First-principles data

[the study of a defect in DD-RSH-CAM (with r2SCAN+rVV10's lattice and size correction)] Ag2HgGeTe2Se2 in C2, Ge on Ag's site: distance of the deepest charge transition level from the closer band edge, calculated with DD-RSH-CAM = 0.25 eV
[the study of a defect in DD-RSH-CAM (in r2SCAN+rVV10's lattice)] rock-salt BaTe in Fm-3m, Te-site vacancy (VTe): distance of the deepest charge transition level from the closer band edge, calculated with DD-RSH-CAM = 1.16 eV, anion vacancy donor level below the conduction band minimum (DD-RSH-CAM) = 0.18 eV